Calculations on (Sc, Ta) co-doped monoclinic Hf$_{0.5}$Zr$_{0.5}$O$_2$ (P21/c) with 6.25% Sc and 6.25% Ta on the cation sites (stress-free, one quasi-random Hf14Zr14Sc2Ta2O64 cell) with r²SCAN+rVV10 yield an effective coordination number of Ta of 6.7, a mean bond length around Ta of 2.045 Å, an effective coordination number of O of 3.4 and a mean bond length around O of 2.127 Å.